Calculated properties

Ru [P63/mmc], ordered alloy with Se on 1 of 16 Ru sites, neutral Ru15Se cell of symmetry Pm, in tension along [0001], other stresses relaxed
functional: DFT (r2SCAN)
remark: run without spin, though a magnetic state lies lower at the highest stress; the cell distorts with no load, and only one orientation of that was followed
ε_trans (⊥ load, ⊥ [2-1-10]) at ε_axial = +11.2%: -2.1 %
ε_trans (⊥ load, ⊥ [2-1-10]) at ε_axial = +12.5%: -2.3 %